r2SCAN+rVV10 with HSE06 band edges run on wurtzite CdSe [P63mc], Hf on Cd's site, in the growth that favours it most (remark: further charges may be stable) finished: E_form (E_F at midgap) = 0.36 eV